Computed values

DFT-r2SCAN gives an In atom (bonded to 5 O; 3.89 Å from the defect) at an O vacancy (charge 0; the missing O was bonded to 3 In; nearest metals In at 1.7 Å, In at 1.8 Å, In at 2.1 Å, In at 3.5 Å and In at 3.8 Å) in amorphous In-Zn oxide (In:Zn = 5:1) (remark: not checked against measurements; a learned potential made the glass; it may ionize in a larger cell; with the core hole its sign may differ) an In 1s binding energy shift in the initial-state approximation, relative to the In mean in the pristine film of 0.08 eV and a defect-induced initial-state shift in the In 1s binding energy of the same atom of -0.14 eV.